DFT results

Compound	System	Method	Remark	Shortest bond length O-Hf [Å]	Longest bond length O-Hf [Å]	Bond length O-Sn (to the adsorbate) [Å]
hydroxylated monoclinic HfO2 (-111) facet with 2.3 terminal OH and 2.3 μ-OH groups per nm²	surface O atom (bonded to 3 Hf, and to Sn of the adsorbate; 1.3 Å below the adsorbate-free surface's top heavy atom) beside the adsorbed product of the step O-Sn(NMe2)3* + H2O → O-Sn(NMe2)2(OH)* + HNMe2 (earlier: Sn(NMe2)4 binds at O-H and loses NMe2 as HNMe2), coverage 0.76 per nm²	r2SCAN+rVV10	the product may have lower forms	2.19	2.28	2.17